| crystal | symmetry | case | theory | remark | σn(T = 300 K) for direct multiphonon capture of an electron at a defect of charge +1 [cm²] |
|---|---|---|---|---|---|
| monoclinic HfO2 | P21/c | niobium-on-hafnium substitution, M_tot = 0 μ_B at q = +1, M_tot = 1 μ_B at q = 0 | DD-r2SCAN + one-dimensional multiphonon theory with HSE06 coupling | other routes probably dominate; such values missed their lab check badly, and real capture can be far faster | 4.1e-18 |